Computed values

## rocksalt ScS in Fm-3m, No. 225, (110) face, 5.5 Å thick film
r²SCAN results
work function φ: 2.74 eV

## TiHf2NbO8 in C2/m
PBE results
average distance from Hf to its 6 nearest neighbors: 2.085 Å

## rocksalt TaC in Fm-3m, No. 225, Cl replacing C (Cl_C), on 1 of 16 sublattice sites
PBE results
DOS within ~0.4 eV of EF: 0.302 states/eV per atom

## Co3Al8 in C2/m, (100) surface, 4.0 Å film
LDA results
DOS within ~0.2 eV of EF: 0.978 states/eV per atom

## In2SeS in P3m1, No. 156, ultrathin sheet, 3L
PBE+D3(BJ) results
remark: doubtful
valence band maximum below the vacuum level: 5.82 eV

## Sc2TaNbRu4Si4 in Pm, No. 6
PBE results
ΔHf: -0.76 eV atom⁻¹

## 3C-SiC in F-43m, No. 216, P replacing C (P_C), doped with 3.7% phosphorus
PBE results
calculated largest energy gap near the Fermi level: 1.244 eV
calculated gap between the highest occupied and lowest unoccupied levels: 0.000 eV
measured: undoped SiC (β, sphalerite, F-43m): band gap 2.3 eV (298 K)

## WMo, thin (010)-oriented layer, parent-cubic {110} orientation, thickness of about 9 Å, with replacement of the outermost molybdenum by niobium
LDA results
work function φ: 4.91 eV